Simulation summary

Calculations on a Zn atom (bonded to 4 O; 3.76 Å from the defect) at interstitial H (charge +1; as a hydroxyl; nearest metals Zn at 2.3 Å, Ga at 2.4 Å, In at 2.5 Å, In at 2.8 Å and Zn at 3.0 Å) in a-InGaZnO₄ (cooling rate 3 K/ps) with DFT-r2SCAN (remark: not checked against measurements; a learned potential made the glass; includes a lasting rearrangement of the glass; without the cell's charged background, about 0.2 eV higher per unit of positive charge; with the core hole its sign may differ) yield an initial-state Zn 1s core-level binding energy shift relative to the Zn average in the defect-free film of 0.31 eV and an initial-state ΔBE(Zn 1s) vs. the same atom without the defect of 0.06 eV.